First-principles data

We ran DD-RSH-CAM on the Ru_Ge defect in rutile GeO₂ and found that its d_min(Ru–O), q = +2 is 1.86 angstrom, its Ru displacement from the ideal lattice site, charge state +2 is 0.10 angstrom, its d_min(Ru–O), q = +1 is 1.90 angstrom, its Ru displacement from the ideal lattice site, charge state +1 is 0.00 angstrom, its d_min(Ru–O), q = 0 is 1.95 angstrom and its Ru displacement from the ideal lattice site, charge state 0 is 0.00 angstrom.